DFT-PBEsol predicts that Fe$_{2}$GeS$_{2}$Se [Pc] (uniaxially strained by -1.6% along [001]) has a longest S bond length in the first coordination shell of 2.365 angstrom and an average strain perpendicular to the loading direction of 0.274 %.
DFT-PBE gives SrCoOS [Pmmm] (at p = 2 GPa) a longest S bond length in the first coordination shell of 2.247 angstrom and a volume change of -2.928 %.
r²SCAN+D3(BJ) gives ZnC$_{2}$S$_{4}$ [P2$_{1}$/c] (uniaxially strained by -0.5% along [001]) a longest S bond length in the first coordination shell of 1.686 angstrom and an average strain perpendicular to the loading direction of 0.122 %.
PBE+D3(BJ) gives ordered Hf$_{0.75}$Zr$_{0.25}$S$_{2}$ [C2/m] (+1.5% (100) biaxial strain) a longest S bond length in the first coordination shell of 2.568 angstrom and a (100) out-of-plane strain of -0.612 %.
PBE+D3(BJ) predicts that W3MoS8 [Imm2] (-0.8% biaxial strain in the (010) plane) has a longest S bond length in the first coordination shell of 2.402 angstrom and a (010) out-of-plane strain of 0.271 %.
DFT-PBEsol gives Na$_{6}$AsPS$_{4}$Se$_{4}$ [P1] (-0.5% (001) biaxial strain) a longest S bond length in the first coordination shell of 2.199 angstrom and a (001) out-of-plane strain of 0.426 %.
rev-vdW-DF2 predicts that ordered PbS$_{0.125}$Se$_{0.875}$ [Amm2] (uniaxially strained by -1% along [100]) has a longest S bond length in the first coordination shell of 3.164 angstrom and an average strain perpendicular to the loading direction of 0.065 %.
DFT-PBEsol gives LiCo$_{2}$S$_{2}$O$_{2}$ [Cm] (+2.4% (001) biaxial strain) a longest S bond length in the first coordination shell of 2.432 angstrom and a (001) out-of-plane strain of -2.530 %.